compound  space group  system  method  surface energy per unit area [J/m2]
Ta3N5  Cmcm  (110) surface  DFT-r2SCAN  1.24
orthorhombic bismuth gallium oxide (Bi$_3$GaO$_6$)  Cmc2$_1$  (1 3 0) face  DFT-r2SCAN  0.43